DFT results

monoclinic (P21/c) Hf0.5Zr0.5O2 with La on 6.25% of the cation sites and H on 3.12% of the anion sites, stress-free, one quasi-random Hf15Zr15La2O62H2 cell by r2SCAN+rVV10 (remark: not checked against measurements) -> pseudocubic lattice parameter, shortest axis 5.137 Å, intermediate pseudocubic lattice parameter 5.238 Å, pseudocubic long-axis length 5.286 Å
polar orthorhombic (Pca21) Hf0.5Zr0.5O2 with Gd on 6.25% of the cation sites and compensating vacancies on 1.56% of the O sites, clamped to the polar phase's (001) plane at +2% biaxial strain, in its own lowest orientation, one quasi-random Hf15Zr15Gd2O63 cell by r2SCAN (remark: not checked against measurements) -> pseudocubic lattice parameter, shortest axis 5.017 Å, intermediate pseudocubic lattice parameter 5.172 Å, pseudocubic long-axis length 5.390 Å
carbon-doped t-ZrO2 (P42/nmc), anion-site dopant fraction 3.12%, compensating oxygen-vacancy fraction 3.12% of O sites, Zr32C2O60 cell at its equilibrium lattice parameters by PBEsol (remark: not checked against measurements) -> pseudocubic lattice parameter, shortest axis 5.082 Å, intermediate pseudocubic lattice parameter 5.088 Å, pseudocubic long-axis length 5.137 Å
monoclinic (P21/c) Hf0.25Zr0.75O2 with Sc on 12.5% of the cation sites and compensating vacancies on 3.12% of the O sites, stress-free, one quasi-random Zr21Hf7Sc4O62 cell by HSE06 (remark: not checked against measurements) -> pseudocubic lattice parameter, shortest axis 5.158 Å, intermediate pseudocubic lattice parameter 5.174 Å, pseudocubic long-axis length 5.309 Å
tetragonal (P42/nmc) HfO2 with Li on 6.25% of the cation sites and compensating vacancies on 4.69% of the O sites, stress-free, one quasi-random Hf30Li2O61 cell by r2SCAN (remark: not checked against measurements; the tetragonal cell is distorted, and is tetragonal only on average) -> pseudocubic lattice parameter, shortest axis 5.088 Å, intermediate pseudocubic lattice parameter 5.100 Å, pseudocubic long-axis length 5.112 Å
antipolar Pbca polymorph of ZrO2 containing 3.12% yttrium in its cation sublattice and 1.56% hydrogen in its anion sublattice, no applied stress, one SQS realization with cell contents Zr31YO63H by r2SCAN+rVV10 (remark: not checked against measurements) -> pseudocubic lattice parameter, shortest axis 5.039 Å, intermediate pseudocubic lattice parameter 5.094 Å, pseudocubic long-axis length 5.263 Å
antipolar orthorhombic (Pbca) Hf0.25Zr0.75O2 with Ba on 6.25% of the cation sites and compensating vacancies on 3.12% of the O sites, stress-free, one quasi-random Zr23Hf7Ba2O62 cell by r2SCAN (remark: not checked against measurements) -> pseudocubic lattice parameter, shortest axis 5.038 Å, intermediate pseudocubic lattice parameter 5.156 Å, pseudocubic long-axis length 5.307 Å
P21/c Hf0.5Zr0.5O2 co-doped with 3.12% Sc on the cation sublattice and 1.56% H on the anion sublattice, no applied stress, one SQS realization with cell contents Zr16Hf15ScO63H by PBEsol (remark: not checked against measurements) -> pseudocubic lattice parameter, shortest axis 5.114 Å, intermediate pseudocubic lattice parameter 5.188 Å, pseudocubic long-axis length 5.283 Å
polar orthorhombic (Pca21) HfO2 with Y on 6.25% of the cation sites and compensating vacancies on 1.56% of the O sites, clamped to the polar phase's (001) plane at +2% biaxial strain, in its own lowest orientation, one quasi-random Hf30Y2O63 cell by LDA (remark: not checked against measurements) -> pseudocubic lattice parameter, shortest axis 4.930 Å, intermediate pseudocubic lattice parameter 5.092 Å, pseudocubic long-axis length 5.298 Å
(Si, Sn)-codoped t-HfO2 (P42/nmc) with dopants on 6.25% and 6.25% of cation sites, respectively, no applied stress, one SQS realization with cell contents Hf28Si2Sn2O64 by LDA (remark: not checked against measurements; the tetragonal cell is distorted, and is tetragonal only on average) -> pseudocubic lattice parameter, shortest axis 4.990 Å, intermediate pseudocubic lattice parameter 4.994 Å, pseudocubic long-axis length 5.165 Å
tetragonal (P42/nmc) HfO2 with La on 6.25% of the cation sites and compensating vacancies on 1.56% of the O sites, with the dopants filling adjacent cation planes in turn, normal to the polar phase's b axis, stress-free, Hf30La2O63 cell by HSE06 (remark: not checked against measurements; the tetragonal cell is distorted, and is tetragonal only on average) -> pseudocubic lattice parameter, shortest axis 5.121 Å, intermediate pseudocubic lattice parameter 5.137 Å, pseudocubic long-axis length 5.164 Å
monoclinic (P21/c) ZrO2 with Sc on 12.5% of the cation sites and compensating vacancies on 3.12% of the O sites, clamped to the polar phase's (001) plane at +2% biaxial strain, in its own lowest orientation, one quasi-random Zr28Sc4O62 cell by PBEsol (remark: not checked against measurements) -> pseudocubic lattice parameter, shortest axis 5.154 Å, intermediate pseudocubic lattice parameter 5.154 Å, pseudocubic long-axis length 5.323 Å
P42/nmc tetragonal Hf0.5Zr0.5O2:(Al,H), Al on 6.25% of cation sites, H on 3.12% of anion sites, no applied stress, one SQS realization with cell contents Hf15Zr15Al2O62H2 by r2SCAN (remark: not checked against measurements; the tetragonal cell is distorted, and is tetragonal only on average) -> pseudocubic lattice parameter, shortest axis 5.067 Å, intermediate pseudocubic lattice parameter 5.068 Å, pseudocubic long-axis length 5.232 Å
tetragonal (P42/nmc) Hf0.5Zr0.5O2 with La on 12.5% of the cation sites and Mo on 6.25% of the cation sites, stress-free, one quasi-random Hf13Zr13La4Mo2O64 cell by r2SCAN+rVV10 (remark: not checked against measurements; the tetragonal cell is distorted, and is tetragonal only on average) -> pseudocubic lattice parameter, shortest axis 5.146 Å, intermediate pseudocubic lattice parameter 5.152 Å, pseudocubic long-axis length 5.314 Å
(Y, P) co-doped monoclinic HfO2 (P21/c) with 6.25% Y and 6.25% P on the cation sites, no applied stress, one SQS realization with cell contents Hf28Y2P2O64 by HSE06 (remark: not checked against measurements) -> pseudocubic lattice parameter, shortest axis 5.156 Å, intermediate pseudocubic lattice parameter 5.179 Å, pseudocubic long-axis length 5.372 Å
La/Ta-codoped Hf0.5Zr0.5O2 in the antipolar Pbca phase, 6.25 cation% La and 6.25 cation% Ta, coherent with the (001) plane of the polar phase at -2% biaxial strain, in its own most stable orientation, one SQS supercell (Hf14Zr14La2Ta2O64) by r2SCAN+rVV10 (remark: not checked against measurements) -> pseudocubic lattice parameter, shortest axis 4.977 Å, intermediate pseudocubic lattice parameter 5.167 Å, pseudocubic long-axis length 5.264 Å